Computed values

Calculations on the recoil ejection of NH from the surface of Si₃N₄ (amorphous, rearranged, with NH₂ and NH) (entire NH fragment knocked perpendicularly away from the surface, initially held by 2 N–Si bonds with its N atom 2.12 Å lower than the highest atom, lateral cell area 1.16 nm², 0 K) with r2SCAN molecular dynamics (remark: not checked against measurements; a learned potential made the glass; the threshold for a recoil of one of its atoms alone could be quite different) yield a recoil ejection threshold of 10.3 eV and a ratio of threshold recoil energy to frozen-atom removal energy of 1.40.
Calculations on adsorbed HCl on CH₃-terminated amorphous SiO₂, with 4.1 CH₃ per nm² bonded to surface Si (associative (non-dissociative) adsorption at 0.69 nm⁻²) with RPBE-D3//r2SCAN+rVV10 (remark: not checked against measurements; one small patch, and a learned potential made the glass) yield a binding energy to the surface (negative if bound) of -0.37 eV.
With r2SCAN ΔSCF on r2SCAN+rVV10 geometries, we obtain for a Cl atom (bonded to Al and 2 Ru of the surface) of reacted HCl (split into Cl (on Al and Ru) and H (on Ru)) on bare RuAl(110) (coverage 1.00 per nm²) (remark: its lab check passed, but had no case like this; other products may be lower) a Cl 2p3/2 core-level binding energy relative to E_F (calibrated against one experimental peak) of 198.79 eV.
Calculations on gaseous HfI3 (name: hafnium triiodide) with B2GP-PLYP-D3(BJ)//ωB97X-D3(BJ) (remark: not checked against measurements; a ground state's spin is unsure; probably a little low, as the bonds to iodine come out too short) yield a vertical electron detachment energy of the anion of 1.45 eV.
Calculations on gaseous RhHF2 (name: difluorohydridorhodium) with PBE0-D3(BJ)//ωB97X-D3(BJ) (remark: not checked against measurements) yield a vertical IP of 10.73 eV, an IE_ad of 10.56 eV, an EA_vert of 2.58 eV, an adiabatic electron affinity E_ea of 2.82 eV and a vertical electron detachment energy of the anion of 3.12 eV.
Calculations on the gas-phase reaction Pd(MeCp)(allyl) → Pd(MeCp) + allyl with a collision-limit estimate on ωB97M-V//PBE0-D3(BJ) (remark: not checked against measurements; unsure, as CCSD(T) disagrees) yield a log10(k∞,max/s⁻¹) at 200 °C of -10.3, a log10(k∞,max/s⁻¹) at 300 °C of -4.9 and a log10(k∞,max/s⁻¹) at 400 °C of -1.2.
Calculations on randomly distributed O interstitials in hexagonal Co (P6₃/mmc, no. 194) (6.2 defects per 100 lattice sites, initialized ferromagnetically) with DFT-PBEsol yield an electronic density of states at the Fermi energy, N(E_F) of 0.88 states/(eV atom).
Calculations on Te(Si) in Si (charge state +2) with DFT-r2SCAN yield an onsite force constant Φ_ii of the tellurium atom along any direction of 9.7 eV/Å².
With vdW-DF2, we obtain for adsorption structure of SiHCl₃ on unterminated cubic TaN(100), distorted (coverage 0.65 per nm², reacted: split into SiHCl2 (on Ta) and Cl (on Ta), 1 Si-Cl bond opened) (remark: the same calculation in r2SCAN+rVV10 missed its lab check; the thin slab distorts; the surface is metastable, as it has a lower form; other products may be lower) an energy change on reactive adsorption of the gas-phase molecule (negative if exothermic) of -2.91 eV.
With PBEsol ΔSCF on r2SCAN+rVV10 geometries, we obtain for a C atom (bonded to H and 2 N) of intact adsorbed imidazole on Mo(110), with half a layer of O in threefold hollows (2×1) (coverage 0.89 per nm²) (remark: not checked against measurements; at best metastable, as a reacted form is lower) a core-level C 1s binding-energy shift (relative to C bonded to H and 2 N in gaseous imidazole, after adding the adsorbate-free surface's work function) of -0.55 eV.
With r2SCAN+rVV10, we obtain for a 2-atom Al cluster on Ag(111) (lowest form found, unreacted with the surface) (remark: this method missed its lab check) an island binding energy per atom with respect to well-separated adatoms (> 0 if bound) of 0.33 eV, a reaction energy for cluster(N) → cluster(N−1) + isolated adatom, all adsorbed of 0.66 eV, an E_form per atom (vs. bulk metal) of 0.77 eV and a binding energy per atom relative to free atoms (positive = bound) of 2.97 eV.
With HSE06 on r2SCAN geometries, we obtain for an O atom (bonded to 2 In and 2 Zn; 3.41 Å from the defect) at interstitial H (charge -1; as a hydroxyl; nearest metals Zn at 2.5 Å, In at 2.7 Å, In at 2.7 Å, Zn at 3.1 Å and In at 3.3 Å) in low-density a-InGaZnO₄ (ρ = 5.24 g/cm³) (remark: such values missed their lab check; a learned potential made the glass; it may ionize in a larger cell; metals trap two of the electrons, and in HSE06 such forms are almost never as stable as charge +1; includes a lasting rearrangement of the glass) a ¹⁷O quadrupole coupling constant (C_Q) of 1.68 MHz.
With harmonic transition-state theory on rev-vdW-DF2, we obtain for the elementary step CH₃CO* + * → CH₃C* + O* on Ir(211) (remark: this method missed its lab check on barriers) a log10 k_fwd (s⁻¹) at 200 °C of -0.7, a log10 k_fwd (s⁻¹) at 300 °C of 1.5, a log10 k_fwd (s⁻¹) at 400 °C of 3.1 and a log10 of the backward rate constant in site⁻¹ s⁻¹ at 300 °C and unit coverages of -1.0.
With optB88-vdW//rev-vdW-DF2, we obtain for the elementary step CH₃CCH₂* + * → CH₃CCH* + H* on W(110) (remark: the same calculation in rev-vdW-DF2 missed its lab check; the saddle is mainly another motion than the bond's breaking) an E_TS − E_IS, with the adsorbed reactant as initial state of 0.07 eV.
With TASK on r2SCAN geometries, we obtain for Te-doped GaAs (F-43m, 8.1×10²⁰ cm⁻³, 3.7% of As sites substituted) (periodic charge-neutral doping, pristine r2SCAN lattice constants, SOC not included) (remark: not checked against measurements) a L-valley energy relative to the conduction band minimum in the undoped host of 0.337 eV and a doping shift ΔE_L − ΔE_c of the CB valley at L relative to the band edge of -0.026 eV.
Calculations on gaseous C2H5 (name: ethyl radical) with binary-encounter-Bethe (BEB) theory on Hartree-Fock orbitals with an ωB97M-V threshold (remark: not checked against measurements) yield an electron-impact ionisation rate coefficient for Maxwellian electrons at kT = 2 eV of 1.9e-16 m³/s, an electron-impact ionisation rate coefficient for Maxwellian electrons at kT = 3 eV of 1.3e-15 m³/s, an electron-impact ionisation rate coefficient for Maxwellian electrons at kT = 5 eV of 7.5e-15 m³/s and an electron-impact ionisation rate coefficient for Maxwellian electrons at kT = 10 eV of 3.9e-14 m³/s.